Crystal; Case; Functional; Remark; Result
gas-phase conversion of AlH(CH3)2 to AlH(CH3S)(CH3) via protonolysis by CH3SH with release of CH4; -; ωB97M-V//ωB97X-D3(BJ); -; "enthalpy change of the reaction at 298 K -111.5 kJ/mol; reaction free energy ΔG at 100 °C and 1 bar -99.5 kJ/mol; reaction free energy ΔG at 200 °C and 1 bar -96.1 kJ/mol; reaction free energy ΔG at 300 °C and 1 bar -92.5 kJ/mol; reaction free energy ΔG at 400 °C and 1 bar -88.8 kJ/mol"
gas-phase abstraction Sc(Me-amd)Cp2 + CH3 → Sc(CH3NC(CH2)NCH3)Cp2 + CH4; Me-amd: N,N'-dimethylacetamidinate; r²SCAN-D4//ωB97X-D3(BJ); the same calculation in ωB97M-V missed its lab check on transition metals' reaction enthalpies; enthalpy change of the reaction at 298 K -41.5 kJ/mol